DFT results

We ran HSE06 on Cd4S3Se (Amm2) and found that its calculated bandgap energy is 1.82 eV.
When AuGeP2 (I-42d) is calculated with HSE06, the calculated bandgap energy is 0.00 eV.
When Sn4Si3GeSe12 (P1) is calculated with LDA, the calculated bandgap energy is 1.01 eV.
When La2Co2RhNi (C2/m) is calculated with PBEsol+DMFT, the calculated bandgap energy is 0.00 eV.
When InPO4 (Cmmm) (+5.4% shear strain between [010] and [100]) is calculated with HSE06, the calculated bandgap energy is 3.20 eV. As measured, unstrained InPO4 (orthorhombic, Cmcm) has a band gap of 4.5 eV.
When La2C (P-3m1) is calculated with HSE06, the calculated bandgap energy is 0.00 eV.
When Ti3MoSi2 (Cmmm) is calculated with MS1, the calculated bandgap energy is 0.00 eV.
We ran r²SCAN+rVV10 on Sc5Co4Ni (P4/mmm) and found that its calculated bandgap energy is 0.00 eV.